Calculated properties

Compound & Symmetry & System & Theory & Remark & Result \\
\hline
β-Si3N4(0001) with 6.0 NH2 and 6.0 NH per nm² & - & band of the wag of CH2 bonded to C and N (mixed with the umbrella of CH3 bonded to C; 2 modes per cell) at the reacting site after the step N-H* + Hf(NEtMe)4 → N-Hf(NEtMe)3* + HNEtMe, 1.5 nm² cell & rev-vdW-DF2 & such values missed their lab check in r2SCAN+rVV10; the product may have lower forms & harmonic freq. (intensity-weighted avg.) 1349 cm^-1 \\
Q³ α-cristobalite SiO2(101) surface (4.9 SiOH nm⁻²) & - & band of the Mo-Cl stretch of Cl bonded to Mo (one mode per cell) at the reacting site after the step O-MoCl4* + H2O + H2O → O-MoCl3(OH)* + HCl + H2O (earlier: MoCl5 binds at O-H and loses Cl as HCl), 1.6 nm² cell & r2SCAN+rVV10 & such values missed their lab check in r2SCAN+rVV10; the product may have lower forms; less sure, as it couples to atoms that were held & wave number (harmonic) 415 cm^-1; harmonic vibrational frequency upon H-to-D isotopic substitution 416 cm^-1 \\
Si & - & substitutional B atom neighboring H in an interstitial position, charge 0, C3v symmetry, local vibrational mode: the highest of 3, an asymmetric B-H-Si stretch & HSE06 at r2SCAN's lattice & rough, as the stretch pulls hard on its neighbours & harmonic mode frequency ω (64-site supercell, Brillouin zone sampled at one point) 2029 cm^-1 \\
monoclinic HfO2 & P21/c & S on O's site next to Sr on Hf's site, charge +4, at a 3-fold site of O, C1 symmetry, local vibrational mode: the highest of 3, mainly a stretch of O-S & PBEsol at r2SCAN's lattice & its lab check passed, but had no case like this & wave number within the harmonic approximation 909 cm^-1 \\
hydroxyl-terminated α-Al2O3(0001) (15.3 μ-OH/nm²) & - & band of the O-C stretch of CH3 bonded to O (mixed with the rock of CH3 bonded to O; the higher in wavenumber of 2 such; one mode per cell) at the reacting site after the step O-H* + Hf(OMe)4 → O-Hf(OMe)3* + MeOH, 1.4 nm² cell & rev-vdW-DF2 & such values missed their lab check in r2SCAN+rVV10; the product may have lower forms & wave number (harmonic) 1159 cm^-1 \\
AlN(10-10), with one NH2 on each top Al and one H on each top N & - & band of the bend of NH bonded to Al and Hf (the lower in wavenumber of 2 such; one mode per cell) at the reacting site after the step N-H* + HfCl4 → N-HfCl3* + HCl, 0.9 nm² cell & rev-vdW-DF2 & the product may have lower forms & wave number (harmonic) 768 cm^-1 \\
4H-SiC & P63mc & antisite C on the Si sublattice neighboring antisite Si on the C sublattice, 4H polytype, charge 0, Cs symmetry, local vibrational mode: the 2nd highest of 4, mostly of atoms other than the defect's C and Si, in a phonon gap & RPBE at r2SCAN's lattice & its lab check passed, but had no case like this & wave number within the harmonic approximation 721 cm^-1 \\
TiN(111), with a full layer of NH in the places of the next N & - & band of the N-H stretch of NH bonded to three Ti (12 modes per cell), 0.9 nm² cell & rev-vdW-DF2 & such values missed their lab check in r2SCAN+rVV10; an idealized termination & harmonic freq. (intensity-weighted avg.) 3375 cm^-1 \\